Computed values

| Formula | Space group | Case | Functional | Result |
|---|---|---|---|---|
| ScAcTeO6 | P312 | - | HISS | computed smallest valence-to-conduction band gap at the same k-point 5.795 eV; harmonic average of the effective mass of holes over crystal directions 1.835 m_0 |
| yttrium cadmium selenide (Y2CdSe4) | I41/amd | S_Se, 1 in 16 | DFT (PBEsol) | substitutional energy -0.3 eV |